First-principles data

r2SCAN on HSE06 geometries gives Nb on Hf's site next to interstitial O in monoclinic HfO2 (space group P21/c) (charge 0, spin 1/2, about C1 symmetry, nucleus: Hf with 8 O at 2.06 to 2.34 Å, 2.11 Å from the atom with the most spin) (remark: this charge is never the stable one; the isotropic part lacks core polarization) an isotropic hyperfine coupling constant of ¹⁷⁷Hf of -25.4 MHz and an axial part (A∥ − A_iso)/2 of the ¹⁷⁷Hf hyperfine tensor of -0.60 MHz.